First-principles data

With hybrid DFT (HSE06), we obtain for germanium at the silicon position complexed with a silicon-on-nitrogen antisite defect in beta-silicon nitride (P63/m) (remark: some electrons of Ge_Si–Si_N(-3) may be the host's own; Ge_Si–Si_N can rearrange into a lower defect) an E_bind (energy released on pairing) for n-type limit, EF = Ec of 1.03 eV. With PBE0, we obtain for Al on Ge's site next to F on O's site in α-quartz GeO2 (P3121) an E_bind (energy released on pairing) for Al_Ge[0] + F_O[+1] ⇌ (Al_Ge–F_O)[+1] of 0.64 eV and an E_bind (energy released on pairing) for Al_Ge[-1] + F_O[+1] ⇌ (Al_Ge–F_O)[0] of 1.53 eV. Calculations on tin at the indium position complexed with titanium at the indium position in bixbyite indium oxide (Ia-3) with hybrid DFT (HSE06) yield an E_bind (energy released on pairing) for Sn_In[+1] + Ti_In[+1] ⇌ (Sn_In–Ti_In)[+2] of -0.34 eV. With hybrid DFT (HSE06), we obtain for tantalum at the tin position complexed with a vacant tin site in rutile tin dioxide (P42/mnm) (remark: Ta_Sn–v_Sn can rearrange into a lower defect; v_Sn can rearrange into a lower defect) an E_bind (energy released on pairing) for Ta_Sn[+1] + Va_Sn[-3] ⇌ (Ta_Sn–Va_Sn)[-2] of 2.75 eV. With PBE0, we obtain for Sc on Hf's site next to Si on Hf's site in HfO2 (Pca21) (remark: the host may rearrange around Sc_Hf–Si_Hf(+2); the host may rearrange around Sc_Hf(+1)) an E_bind (energy released on pairing) for Sc_Hf[+1] + Si_Hf[+1] ⇌ (Sc_Hf–Si_Hf)[+2] of 0.25 eV. With hybrid DFT (HSE06), we obtain for indium at a substitutional site complexed with a nickel interstitial in diamond cubic silicon (Fd-3m) an E_bind (energy released on pairing) for In_Si[0] + Ni_i[0] + h⁺ ⇌ (In_Si–Ni_i)[+1] of 0.74 eV, an E_bind (energy released on pairing) for In_Si[0] + Ni_i[0] ⇌ (In_Si–Ni_i)[0] of 0.62 eV and an E_bind (energy released on pairing) for In_Si[-1] + Ni_i[0] ⇌ (In_Si–Ni_i)[-1] of 0.10 eV. Calculations on magnesium at the silicon position complexed with a vacant oxygen site in α-quartz silica with hybrid DFT (HSE06) yield an E_bind (energy released on pairing) for EF = Ev + Eg/2 of 3.00 eV and an E_bind (energy released on pairing) for n-type limit, EF = Ec of 0.53 eV. With PBE0, we obtain for carbon at the oxygen position complexed with a fluorine interstitial in monoclinic zirconia (P21/c) (remark: C_O–F_i(+4) can rearrange into a lower defect; C_O–F_i can rearrange into a lower defect; F_i can rearrange into a lower defect) an E_bind (energy released on pairing) for C_O[+5] + F_i[-1] ⇌ (C_O–F_i)[+4] of 2.48 eV.